Calculated properties

## an α-In2Se3-type monolayer of In2Se2Te (Se-In-Se-In-Te from the bottom), the polar form is the one with its fourfold metal below, uniform polarization reversal at fixed lattice
HSE06 on r²SCAN+rVV10 geometries results
remark: not checked against measurements; not at this method's own saddle
polar-to-reversed switching barrier: 122.17 meV per 5-atom cell